We ran HSE06 on orthorhombic Mg2InAsN4 [Pmn2_1] and found that its total magnetic moment per atom is 0.0 μB per atom.
When cubic V4Ni2N [Fd-3m] is calculated with r2SCAN, the total magnetic moment per atom is 0.0 μB per atom.
When orthorhombic RbPbCl3 [Pnma] is calculated with r²SCAN+rVV10, the total magnetic moment per atom is 0.0 μB per atom.
When TaTe3 [Cmcm] is calculated with r²SCAN+D4, the total magnetic moment per atom is 0.0 μB per atom.
When monoclinic Cu2HgIn2S5 [Cm] is calculated with r2SCAN, the total magnetic moment per atom is 0.0 μB per atom.
We ran r²SCAN+rVV10 on hexagonal LaNiAs [P6_3/mmc] and found that its total magnetic moment per atom is 0.0 μB per atom.
When SrCu4Au8 [I4/mmm] is calculated with r2SCAN, the total magnetic moment per atom is 0.0 μB per atom.
We ran r2SCAN on tetragonal Zr2Ga [I4/mcm] and found that its total magnetic moment per atom is 0.0 μB per atom.